DFT results

Q: What does r2SCAN+rVV10//rev-vdW-DF2 give for the reaction AlH(dmap)* → AlH* + dmap* on Al/Cu-terminated θ-CuAl2(101) (dmap: 1-dimethylamino-2-propoxide) (remark: the same calculation in rev-vdW-DF2 missed its lab check; the surface itself rearranges; DFT didn't follow the whole path)?
A: The activation barrier relative to the adsorbed reactant is 1.33 eV.

Q: What does RPBE//rev-vdW-DF2 give for decomposition of Ir(PF3)* to Ir* + PF3* on Si-terminated IrSi(011), axes b < a < c, pre-dosed with 16.5 Si per nm² (surface cell area 1.57 nm²) (remark: the surface itself rearranges; the layer rearranges into a higher form than its reference, and a lower one may exist; only an estimate, as no saddle converged)?
A: The activation barrier relative to the adsorbed reactant is 1.06 eV.

Q: What does r2SCAN+rVV10//rev-vdW-DF2 give for the reaction Co(iPr-dad)2* → Co(iPr-dad)* + iPr-dad* on Co/Si-terminated CoSi(100) precovered with 20.5 Co per nm² (1.56 nm² cell, iPr-dad: 1,4-diisopropyl-1,4-diazabutadiene) (remark: the same calculation in rev-vdW-DF2 missed its lab check on clean surfaces' barriers; the energy of spin polarization is rev-vdW-DF2's; the barrier may be far too high, as the path may not begin at the reactant's lowest pose; the surface itself rearranges; DFT didn't follow the whole path; the slab's lower magnetic state isn't used; may be off by tenths of an eV, from the treatment of spin)?
A: The activation barrier relative to the adsorbed reactant is 3.20 eV.

Q: What does optB88-vdW//rev-vdW-DF2 give for the bond-breaking step that turns adsorbed CH3N(CH3)CH2CH into adsorbed CH3N(CH3)CHCH plus hydrogen adatom on Co/Si-terminated CoSi2(110) (remark: the same calculation in rev-vdW-DF2 missed its lab check)?
A: The activation barrier relative to the adsorbed reactant is 0.88 eV.

Q: What does RPBE//rev-vdW-DF2 give for the reaction Si3H8* → SiH3SiH2* + SiH3* on Ru/Si-terminated CsCl-type RuSi(110) precovered with 3.1 PF3 per nm² (0.97 nm² cell) (remark: an adsorbate has partly split; it may split as it lands; the saddle has no imaginary mode on a rigid slab; the barrier may be too low, as DFT didn't follow the whole path)?
A: The activation barrier relative to the adsorbed reactant is 1.02 eV.

Task: estimate the optB88-vdW//rev-vdW-DF2 result for the SiH2I2* → SiHI2* + H* step on PtSi(011) with Si termination, axes b < a < c, and 6.3 I per nm² preadsorbed (surface cell area 1.58 nm²) (remark: the same calculation in rev-vdW-DF2 missed its lab check on clean surfaces' barriers; the surface itself rearranges).
Answer: activation barrier relative to the adsorbed reactant 2.03 eV and reverse activation energy relative to the separately adsorbed products 1.15 eV

Task: estimate the optB88-vdW//rev-vdW-DF2 result for breakdown of Ti(CH3)Cl2 already adsorbed on Si/Ti-terminated Ti5Si3(0001) into TiCl2* and CH3* (remark: the same calculation in rev-vdW-DF2 missed its lab check; the program warned about an electronic state).
Answer: activation barrier relative to the adsorbed reactant 0.63 eV

Q: What does rev-vdW-DF2 give for the reaction CH2CC* → CHCC* + H* on Al/Ru-terminated RuAl(110) (remark: this method missed its lab check)?
A: The activation barrier relative to the adsorbed reactant is 0.47 eV.

Task: estimate the rev-vdW-DF2 result for the reaction Ir(Me-amd)(CO)2* → Ir(CH3NC(CH3)NCH2)(CO)2* + H* on Ir(111) precovered with 5.6 NH per nm² (1.61 nm² cell, Me-amd: N,N'-dimethylacetamidinate) (remark: this method missed its lab check on clean surfaces' barriers; the layer has a lower arrangement that the search missed; the layer rearranges into a higher form than its reference, and a lower one may exist; the search may have missed a lower arrangement of the layer).
Answer: activation barrier relative to the adsorbed reactant 0.84 eV, transition-state energy relative to the gas-phase reactant -1.59 eV and E_TS(covered) − E_TS(clean), both relative to the gas phase 1.33 eV

Q: What does RPBE//rev-vdW-DF2 give for the HCOOH* → CHOH* + O* step on the (0001) facet of Ru precovered with 2.9 TMM per nm² (1.02 nm² cell, tmm: trimethylenemethane) (remark: the barrier may be too high, as the path starts above the reactants' lowest state; the reactant is unbound in this method, so this means little)?
A: The activation barrier relative to the adsorbed reactant is 1.04 eV.

Q: What does RPBE//rev-vdW-DF2 give for CH3OH* → CH3* + OH* on C6H6/Mo(321) (C6H6 precoverage = 1.2 nm⁻²) (surface cell area 1.67 nm²)?
A: The activation barrier relative to the adsorbed reactant is 0.79 eV and the reverse activation energy relative to the separately adsorbed products is 2.90 eV.

Task: estimate the rev-vdW-DF2 result for CH2CHCHCCH2* → CH2CCHCCH2* + H* on Al/Cu-terminated η2-CuAl(001) (axes b < c < a) (remark: this method missed its lab check).
Answer: activation barrier relative to the adsorbed reactant 1.42 eV and transition-state energy relative to the gas-phase reactant -1.12 eV